compound & space group & system & theory & remark & result \\
\hline
gaseous SiF3(NH2) & - & name: aminotrifluorosilane & G0W0@ωB97X-D3(BJ)//ωB97X-D3(BJ) & - & binding energy of occupied level 1, counted from the highest, with levels of like energy grouped 11.6 eV; binding energy of occupied level 2, counted from the highest, with levels of like energy grouped 15.5 eV; binding energy of occupied level 3, counted from the highest, with levels of like energy grouped 15.8 eV; binding energy of occupied level 4, counted from the highest, with levels of like energy grouped 16.0 eV; binding energy of occupied level 5, counted from the highest, with levels of like energy grouped 16.8 eV; binding energy of occupied level 6, counted from the highest, with levels of like energy grouped 17.9 eV \\
reaction Ir(MeCp)* → Ir* + (MeCp)* on Ir(100) & - & - & rev-vdW-DF2 & this method puts whole depositions too far uphill & Δ$_{r}$E for separately adsorbed species -0.06 eV \\
loss of an H atom from surface-bound Mo((CH$_{3}$)$_{3}$CN)2(N(CH$_{3}$)$_{2}$)2, leaving Mo((CH$_{3}$)$_{3}$CN)2(CH$_{3}$NCH$_{2}$)(N(CH$_{3}$)$_{2}$)* and H* on Mo(110) with a 14.3 Al/nm² precoverage & - & 1.75 nm² cell & harmonic transition-state theory on rev-vdW-DF2 & this method missed its lab check on clean surfaces' barriers; may be too fast, as any rise to the separated fragments isn't counted & log10 of the forward rate constant in s⁻¹ at 200 °C 2.7; log10 of the forward rate constant in s⁻¹ at 300 °C 4.5; log10 of the forward rate constant in s⁻¹ at 400 °C 5.8; log10 of the reactive sticking probability at 300 °C -1.8 \\
NaTaO$_{3}$ crystallized in a perovskite lattice & - & (110) film at 0% biaxial strain, space group P-1 & HSE06 on r2SCAN+rVV10 geometries & not checked against measurements & calculated band gap 4.3 eV \\
o-hafnium(IV) oxide & Pca2$_{1}$ & Y-Al pair (Y$_\text{Hf}$–Al$_\text{Hf}$), charge -1, spin 1/2, about C1 symmetry, nucleus: Al with 6 O at 1.90 to 2.04 Å, part of the defect, 1.9 Å from the atom with the most spin & DD-PBE0 on HSE06 geometries & this charge is never the stable one; the electron may be partly the host's own; the isotropic part lacks core polarization & ²⁷Al isotropic hyperfine coupling constant -29.4 MHz; b(²⁷Al) = (A$_{∥}$ − A$_{iso}$)/2 0.91 MHz \\
amorphous SiO2 with 1.4 free OH per nm² & - & etch step (*O)3Si(OH) + HF(g) → (*O)2SiF(OH) + *OH (HF breaking the Si-O back bond, with a neighbouring group of the surface as the proton's relay), at the Si that starts bonded to O at 1.62, O at 1.64, O at 1.64 and O at 1.66 Å, whose 1.64 Å bond breaks, 1.45 nm² cell & RPBE//r2SCAN+rVV10 & not checked against measurements; one patch of a glass that a learned potential made; one site of one small amorphous model; other bonds change too; the surface is metastable, as it has a lower form & reaction energy from separated reactants to product -0.37 eV \\
reaction Ru(CH2CHCH2)2(cod)* → Ru(CH2CHCH2)2* + cod* on Ru(0001) precovered with 1.9 CH2CHCH2 per nm² & - & 1.59 nm² cell, cod: 1,5-cyclooctadiene & harmonic transition-state theory on optB88-vdW//rev-vdW-DF2 & the same calculation in rev-vdW-DF2 missed its lab check on clean surfaces' barriers; DFT didn't follow the whole path; the saddle is mainly another motion than the bond's breaking; may be too fast, as any rise to the separated fragments isn't counted & log10 of the forward rate constant in s⁻¹ at 200 °C -7.0; log10 of the forward rate constant in s⁻¹ at 300 °C -3.2; log10 of the forward rate constant in s⁻¹ at 400 °C -0.5; log10(reaction probability per collision from the gas) at 300 °C, site blocking by the layer ignored -8.5 \\
pristine Cu(100) & - & N atom (in C6H18N3Sn; bonded to 2 C and Sn; one of 2 alike) of reacted Sn(NMe2)4 (split into C6H18N3Sn (on Cu) and C2H6N (on Cu)), coverage 0.99 per nm² & PBEsol ΔSCF on r2SCAN+rVV10 geometries & not checked against measurements; other products may be lower & Fermi-referenced nitrogen 1s binding energy plus the adsorbate-free surface's work function, minus the 1s binding energy of nitrogen bonded to 2 C and Sn in gaseous Sn(NMe2)4 -1.15 eV \\